Calculated properties

[r2SCAN] ordered Hf0.6Zr0.4S1.2Te0.8 (P1), neutral Te antisite on the S site (site 6 of 6), 30-atom cell, from the pure elements (remark: doubtful: it includes the strain energy of another functional's geometry): formation enthalpy = 1.24 eV
[LDA] Zr5TiN6 (zirconium titanium nitride) (P-3m1), neutral O interstitial, 36-atom cell, from the pure elements (remark: doubtful: it includes the strain energy of another functional's geometry): formation enthalpy = -1.30 eV
[PBEsol+D3] In3AsSb2 (P3m1), neutral Sb vacancy (site 4 of 4), 36-atom cell, from the pure elements (remark: doubtful: it includes the strain energy of another functional's geometry): formation enthalpy = 2.30 eV
[r2SCAN] Ni5Ge2 (nickel germanide) (Cccm), neutral Ni antisite on the Ge site, 28-atom cell, Ni-rich: formation enthalpy = 0.75 eV